First-principles data

r2SCAN gives a substitutional Mn impurity (MnIr) in cubic iridium (Ir) in Fm-3m, no. 225 (periodic simulation cell of 108 sites) a magnetic moment of Mn of 3.54 μB.
PBEsol on r2SCAN geometries gives Mn on the Mo site (MnMo) in cubic Mo3Al in Pm-3n, no. 223 a magnetic moment of Mn of 0 μB.
optB86b-vdW on r2SCAN geometries predicts that Mn on the Ti site (MnTi) in hexagonal titanium carbosilicide (Ti3SiC2) in P6_3/mmc, no. 194 (most favorable crystallographically distinct site) has a magnetic moment of Mn of 1.90 μB.
r2SCAN predicts that interstitial H paired with Mn substituting for Mo in cubic molybdenum (Mo) in Im-3m, no. 229 (cell with 108 lattice sites, defect–defect distance 3.62 Å, 1 bridging host atom, H 4-fold coordinated to Mo) (remark: the functionals find different magnetic states; this functional magnetizes the host in some of these cells, perhaps spuriously) has a magnetic moment of Mn of 3.46 μB and a magnetic moment of H of 0.00 μB.
RPBE on r2SCAN geometries gives a Mn interstitial defect (Mn_i) in cubic columbium carbide (NbC) in Fm-3m, no. 225 a magnetic moment of Mn of 0.95 μB.